First-principles data

Na4Cr3VSe8 (R-3m) was studied in DFT-r2SCAN, where its electron mass m* in the basal (ab) plane equals 0.80 m0 and its me* along c equals 27 m0.

NaSr2LaS4 (P2/m) was studied in r2SCAN+rVV10, where its conduction-band effective mass along the [101] axis equals 0.37 m0, its me* along b equals 0.38 m0 and its conduction-band effective mass along the [10−1] axis equals 3.3 m0.